First-principles data

With r2SCAN+U, we obtain for SrFe2O4 [P21/m] a vibrational free energy (50 K) of 60 meV/atom, a vibrational free energy (100 K) of 59 meV/atom, a vibrational free energy (200 K) of 50 meV/atom, a vibrational free energy (298 K) of 34 meV/atom, a vibrational free energy (600 K) of -54 meV/atom and a vibrational free energy (1000 K) of -227 meV/atom.

With r2SCAN, we obtain for K5Hf2F13 [C2/m] (at 300 K) a lattice thermal conductivity (a) of 0.83 W/(m K), a lattice thermal conductivity (b) of 0.96 W/(m K) and a lattice thermal conductivity (c) of 1.1 W/(m K).

With r2SCAN+U, we obtain for Ba3Fe2TiO9 [P63mc] a rms displacement at 298 K (Ba, c) of 0.079 Å, a rms displacement at 298 K (Ba, perpendicular to c) of 0.073 Å, a rms displacement at 298 K (Fe, c) of 0.062 Å, a rms displacement at 298 K (Fe, perpendicular to c) of 0.064 Å, a rms displacement at 298 K (Ti, c) of 0.059 Å and a rms displacement at 298 K (Ti, perpendicular to c) of 0.062 Å.

With r2SCAN, we obtain for hexagonal Zr$_5$Al$_3$C [P6$_3$/mcm] a phonon energy below which half of the resistivity at 77 K lies of 4.7 meV.